First-principles data

reaction of surface-bound HfBr4 with one hydrogen adatom to yield HfBr3 and HBr, both adsorbed, on the Si-terminated (210) face of HfSi (b axis shortest, a axis longest) | optB88-vdW//rev-vdW-DF2 (remark: the same calculation in rev-vdW-DF2 missed its lab check; the saddle is only one stage's, and another may be higher; DFT didn't follow the whole path) | Ea relative to separately adsorbed reactants: 2.00 eV
MoF5* + H* → MoF4* + HF* over Mo(110) at an H precoverage of 10.7 per nm², surface cell area 1.12 nm² | r²SCAN+rVV10//rev-vdW-DF2 (remark: the same calculation in rev-vdW-DF2 missed its lab check on clean surfaces' barriers; an adsorbed state may be short-lived; only an estimate, as no saddle converged) | Ea relative to separately adsorbed reactants: 1.92 eV
reaction of adsorbed cyclo[C(CH)CCCHCH(O)] with adsorbed O to adsorbed cyclo[C(CH)CCCCH(O)] and OH on Ir(100) | r²SCAN+rVV10//rev-vdW-DF2 (remark: the same calculation in rev-vdW-DF2 missed its lab check) | Ea relative to separately adsorbed reactants: 1.44 eV
reaction CHCHCCHCH* + O* → CHCHCCHC* + OH* on the Rh(100) surface | optB88-vdW//rev-vdW-DF2 (remark: the same calculation in rev-vdW-DF2 missed its lab check) | Ea relative to separately adsorbed reactants: 0.81 eV